(2×1)-reconstructed Si(100) surface with each dimer atom capped by one H, C atom (in C7H9Mn; bonded to 3 H and C) of the adsorbed product of the step Si-H* + Mn(EtCp)2 → Si-Mn(EtCp)* + EtCpH, coverage 0.85 × 10¹⁴ cm⁻²
functional: r²SCAN+rVV10
remark: the product may have lower forms
bond length C-H: 1.09 Å
bond length C-C: 1.53 Å
height above the adsorbate-free surface's top heavy atom: 4.3 Å